[PBEsol (partly with r2SCAN force constants) + T-matrix and Boltzmann transport] zinc-blende BP in F-43m, interstitial N, charge +1, no free-carrier scattering, 1e20 defects/cm³ (remark: the same calculation in r2SCAN missed its lab check on dopants that give free carriers; from a small supercell, whose images affect the defect strongly): mean phonon-defect scattering rate (1.5 THz) = 0.21 ns⁻¹, mean phonon-defect scattering rate (2 THz) = 0.73 ns⁻¹, mean phonon-defect scattering rate (3 THz) = 5.4 ns⁻¹, mean phonon-defect scattering rate (4 THz) = 35 ns⁻¹, mean phonon-defect scattering rate (6 THz) = 160 ns⁻¹, mean phonon-defect scattering rate (8 THz) = 100 ns⁻¹
[LAK with a full core hole on r2SCAN geometries] low-density amorphous InGaZnO₄ (4.75 g/cm³), mean spectrum of 8 random O atoms, no defects, quench #1, broadening = 1 eV, energy calibrated to expt. ZnO peak (remark: such values missed their lab check; a learned potential made the glass): onset of the O K-edge absorption (where the cross-section reaches 0.25 Mb) = 531.54 eV, centroid of the O K-edge absorption (over 528 to 548 eV) = 538.45 eV, peak energy of the O K-edge absorption (the only peak) = 534.3 eV
[rev-vdW-DF2//r2SCAN+rVV10] adsorbed atomic chlorine on the pristine β-Si₃N₄(101̄0) surface, surface concentration 0.76E14 cm-2 (remark: not checked against measurements): adsorption energy (negative if bound) = -4.70 eV, adsorption energy (against half a free Cl2 molecule) = -3.28 eV
[rev-vdW-DF2] Nb on Mo's site beside O on S's site in free-standing monolayer 2H-MoS2 (remark: not checked against measurements): formation energy when neutral (from bcc Nb, O2 gas, bcc Mo and α-S) = -1.88 eV